{"formula": "AlH2(acac) adsorbed on Ir(111)", "case": "acac: acetylacetonate", "xc": "r2SCAN+rVV10//rev-vdW-DF2", "remark": "the same calculation in rev-vdW-DF2 missed its lab check; a bond is so stretched that an adsorbate may be little more than its pieces", "adsorption energy (negative if bound) [eV]": -4.46, "formation energy (against Al(s), CH4(g), H2O(g) and H2(g)) [eV]": 0.46}
{"formula": "H2Se/fluorinated α-Al2O3(0001) (15.3 bridging F nm⁻²)", "case": "coverage 0.73 × 10¹⁴ cm⁻², molecular state", "xc": "HSE06-D3//r2SCAN+rVV10", "remark": "not checked against measurements", "adsorption energy (negative if bound) [eV]": -0.22}
{"formula": "SiH4 adsorbed on the α-cristobalite SiO2 (101) surface with 2.4 OSiMe3 nm⁻² and 2.4 OH nm⁻²", "case": "coverage 0.61 × 10¹⁴ cm⁻², molecular state", "xc": "r2SCAN+rVV10", "remark": "not checked against measurements; one of several forms of this termination", "adsorption energy (negative if bound) [eV]": -0.28}
{"formula": "SiH(NMe2)3 adsorbed on bare C54-TiSi2(001)", "case": "coverage 0.64 × 10¹⁴ cm⁻², molecular state", "xc": "r2SCAN+rVV10", "remark": "not checked against measurements; the thin slab distorts; the surface is metastable, as it has a lower form", "adsorption energy (negative if bound) [eV]": -1.31}
{"formula": "CH3OH/γ-TiAl(110) (Al-terminated)", "xc": "optB88-vdW//rev-vdW-DF2", "remark": "the same calculation in rev-vdW-DF2 missed its lab check", "adsorption energy (negative if bound) [eV]": -0.74, "formation energy (against CH4(g), H2O(g) and H2(g)) [eV]": 0.41}
{"formula": "SiH2(NEt2)2 adsorbed on Si(100)-(2×1), with one F on each dimer atom", "case": "coverage 0.42 per nm², intact", "xc": "ωB97M-V//r2SCAN+rVV10", "remark": "not checked against measurements", "adsorption energy (negative if bound) [eV]": -0.69}
{"formula": "SiH2 adsorbed on Ru(0001), with a full layer of H in fcc hollows", "case": "coverage 0.99 per nm², intact", "xc": "rev-vdW-DF2", "remark": "not checked against measurements; a bond of the surface opens", "adsorption energy (negative if bound) [eV]": -3.02}
{"formula": "TaCl5 adsorbed on Si0.5Ge0.5(100)-(2×1), with one Cl on each dimer atom", "case": "coverage 0.82 per nm², intact", "xc": "HSE06-D3//r2SCAN+rVV10", "remark": "not checked against measurements; one random arrangement of the alloy", "adsorption energy (negative if bound) [eV]": -0.57}